Compound, Space group, System, Method, Remark, Result
Cu2AgPt, Cmmm, -, optB86b-vdW, -, DOS within ~0.2 eV of EF 0.301 states/eV per atom; mean carrier speed at the Fermi energy 7.490 10⁵ m/s
TbOF, P4/nmm, on the lattice of ErOF, GGA-PBEsol, -, DOS within ~0.2 eV of EF 2.199 states/eV per atom; spin polarization around the Fermi energy -99.92 %; largest single-site spin moment (m_max) 5.833 Bohr magnetons
Co2Si, Fm-3m, +1% biaxial strain in the (001) plane, GGA-PBEsol, -, DOS within ~0.2 eV of EF 1.444 states/eV per atom; mean carrier speed at the Fermi energy 2.967 10⁵ m/s; spin polarization around the Fermi energy -37.85 %; largest single-site spin moment (m_max) 0.273 Bohr magnetons; strain energy per atom 2.213 meV/atom; mean in-plane stress σ∥ (positive = tensile) 2.939 GPa
1T-TiTe2, P-3m1, +1.5% uniaxial strain along [1-100], rVV10, -, DOS within ~0.2 eV of EF 0.527 states/eV per atom; mean carrier speed at the Fermi energy 3.585 10⁵ m/s; strain energy per atom 1.104 meV/atom; uniaxial tensile stress (negative in compression) 0.909 GPa
Zn2BC2, I4/mmm, -, optB88-vdW, -, DOS within ~0.2 eV of EF 0.147 states/eV per atom
CdCu2Sr, R-3m, -, N12, -, DOS within ~0.2 eV of EF 0.443 states/eV per atom; mean carrier speed at the Fermi energy 7.716 10⁵ m/s
LiAgSrGe2, I-4m2, on the lattice of SrAgCuGe2, HSE, -, DOS within ~0.2 eV of EF 0.305 states/eV per atom
W2NbHfC4, Pmm2, -, rev-vdW-DF2, -, DOS within ~0.2 eV of EF 0.391 states/eV per atom
In2CuAgNi2, P3m1, -, HSE, -, DOS within ~0.2 eV of EF 0.337 states/eV per atom
Ga2In2Sb3As, P3m1, +3% biaxial strain in the (0001) plane, MS-PBEl, -, DOS within ~0.2 eV of EF 0.085 states/eV per atom; mean in-plane stress σ∥ (positive = tensile) 2.748 GPa
RuVMoC, P-3m1, -, r²SCAN, -, DOS within ~0.2 eV of EF 0.665 states/eV per atom
KSmTe2, R-3m, -, PBEsol+U, -, DOS within ~0.2 eV of EF 1.008 states/eV per atom; mean carrier speed at the Fermi energy 2.317 10⁵ m/s; spin polarization around the Fermi energy 30.61 %; largest single-site spin moment (m_max) 5.717 Bohr magnetons
CaCo3ZnAl, P2/m, -, GGA-PBEsol, -, DOS within ~0.2 eV of EF 1.078 states/eV per atom; spin polarization around the Fermi energy -54.82 %; Voigt–Reuss–Hill shear modulus 59.36 GPa; Hill Young's modulus EH 150.9 GPa; largest single-site spin moment (m_max) 1.226 Bohr magnetons; Voigt-Reuss-Hill Poisson ratio ν_VRH 0.272
BaAg2AuZn, I4mm, -, MS-B86bl, -, DOS within ~0.2 eV of EF 0.401 states/eV per atom
Al3Pt2, P-3m1, -, GGA-PBEsol, -, DOS within ~0.2 eV of EF 0.173 states/eV per atom; Voigt–Reuss–Hill shear modulus 82.17 GPa; Hill Young's modulus EH 211.8 GPa; elastic constant C11 265.6 GPa; elastic constant C12 116.3 GPa; elastic constant C13 107.0 GPa
NiRh5, P4/mmm, -, BEEF-vdW, -, DOS within ~0.2 eV of EF 1.603 states/eV per atom
Ta2WMoC4, P3m1, on the lattice of Ta2WMoN4, HSE, -, DOS within ~0.2 eV of EF 0.487 states/eV per atom
Sr2NiCuSb2, P-6m2, -2.4% biaxial strain in the (0001) plane, TASK, -, DOS within ~0.2 eV of EF 0.378 states/eV per atom
Zr2Si, I4/mcm, -, r²SCAN, -, "DOS within ~0.2 eV of EF 0.465 states/eV per atom; isotropically averaged Drude plasma energy 3.548 eV; ab-plane unscreened plasma frequency 2.825 eV; Drude plasma energy ħω_p along the c axis 4.670 eV; (ρλ)_avg over directions 19.20 10⁻¹⁶ Ω m²; bulk resistivity × MFP, basal plane 27.43 10⁻¹⁶ Ω m²"
V3NbC4, Pm-3m, -, GGA-PBEsol, -, DOS within ~0.2 eV of EF 0.538 states/eV per atom; Voigt–Reuss–Hill shear modulus 223.8 GPa; Hill Young's modulus EH 544.5 GPa; elastic constant C11 700.0 GPa; elastic constant C12 129.7 GPa; elastic constant C44 190.2 GPa
Mo2Ti2GeSi, P4mm, on the lattice of Ti2V2GeSi, rev-vdW-DF2, -, DOS within ~0.2 eV of EF 0.599 states/eV per atom
ordered HfIn0.5Al0.5, I-4m2, -, HSE, -, DOS within ~0.2 eV of EF 0.288 states/eV per atom; mean carrier speed at the Fermi energy 4.411 10⁵ m/s
AlRuSc2, Fm-3m, -, HSE03+SOC, -, DOS within ~0.2 eV of EF 0.490 states/eV per atom; mean carrier speed at the Fermi energy 4.934 10⁵ m/s
ZrAl7, Fm-3m, -, DFT-LDA, doubtful, DOS within ~0.2 eV of EF 0.581 states/eV per atom
Gd3ScO, Pm-3m, -, optB86b-vdW+U, not the ground state, DOS within ~0.2 eV of EF 0.891 states/eV per atom; spin polarization around the Fermi energy -17.01 %; largest single-site spin moment (m_max) 6.982 Bohr magnetons
Mo5Lu, P4/mmm, -0.5% uniaxial strain along [100], HSE12+SOC, -, DOS within ~0.2 eV of EF 0.571 states/eV per atom; strain energy per atom 0.375 meV/atom; uniaxial tensile stress (negative in compression) -1.549 GPa
Au2Ni4MnMgN2, I4/mmm, -2% biaxial strain in the (100) plane, r²SCAN+rVV10, not the ground state, DOS within ~0.2 eV of EF 0.419 states/eV per atom; spin polarization around the Fermi energy -2.16 %; largest single-site spin moment (m_max) 3.132 Bohr magnetons; strain energy per atom 8.767 meV/atom; mean in-plane stress σ∥ (positive = tensile) -6.334 GPa
Pd7Ti, Fm-3m, -, HSE, -, DOS within ~0.2 eV of EF 0.606 states/eV per atom; Voigt–Reuss–Hill shear modulus 65.73 GPa; Hill Young's modulus EH 176.2 GPa; elastic constant C11 229.2 GPa; elastic constant C12 162.1 GPa; elastic constant C44 102.8 GPa
Ag2Mg2Ba, I4/mmm, -, r²SCAN, -, DOS within ~0.2 eV of EF 0.521 states/eV per atom
AlV2C, R3m, -, r²SCAN, -, DOS within ~0.2 eV of EF 0.528 states/eV per atom; mean carrier speed at the Fermi energy 3.322 10⁵ m/s; isotropically averaged Drude plasma energy 4.186 eV; ab-plane unscreened plasma frequency 4.879 eV; Drude plasma energy ħω_p along the c axis 2.225 eV; (ρλ)_avg over directions 10.99 10⁻¹⁶ Ω m²
Sn2Mo2LaC, P4/mmm, -, HSE12s, -, DOS within ~0.2 eV of EF 0.386 states/eV per atom; Voigt–Reuss–Hill shear modulus 91.97 GPa; Hill Young's modulus EH 229.3 GPa; elastic constant C11 323.0 GPa; elastic constant C12 78.67 GPa; elastic constant C13 85.76 GPa
W2Nb2CN3, Pmm2, -, GGA-PBEsol, -, DOS within ~0.2 eV of EF 0.292 states/eV per atom; Voigt–Reuss–Hill shear modulus 218.9 GPa; Hill Young's modulus EH 546.6 GPa; Voigt-Reuss-Hill Poisson ratio ν_VRH 0.249; longitudinal acoustic velocity (polycrystalline average) 7.370 km/s; transverse acoustic velocity vT in polycrystalline form 4.262 km/s